DFT results

r2SCAN gives Bi substituting for Sb in InSb (sublattice concentration 1/16) a substitutional energy of 0.3 eV.
SevenNet-0 (machine-learned potential) predicts that Ni substituting for Pd (site 2 of 5) in MnPd11 (Immm) (sublattice concentration 1/33) (remark: not the ground state) has a substitutional energy of 0.1 eV.
PBEsol predicts that Sb substituting for Ge (site 1 of 4) in LaYNi2Ge4 (C2) (1 in 16) has a substitutional energy of 0.5 eV.
r2SCAN+D3(BJ)-ATM gives Br substituting for O in scheelite HfGeO4 (sublattice concentration 1/16) (remark: doubtful: it includes the strain energy of another functional's geometry) a substitutional energy of 7.3 eV.
vdW-DF2 predicts that S substituting for As (site 1 of 2) in CaAsSe3 (P1) (sublattice concentration 1/6) (remark: doubtful: it includes the strain energy of another functional's geometry) has a substitutional energy of 0.8 eV.
r2SCAN gives Mo substituting for W (next to 8 W) in V3W5 (Im-3m) (sublattice concentration 1/20) a substitutional energy of 0.0 eV.
rev-vdW-DF2 predicts that Se substituting for S (site 1 of 2) in KIrS2 (R3m) (1 in 14) has a substitutional energy of 0.6 eV.
rVV10 predicts that Y substituting for Bi (site 2 of 2) in GeBi4Te7 (P-3m1) (sublattice concentration 1/16) has a substitutional energy of -2.7 eV.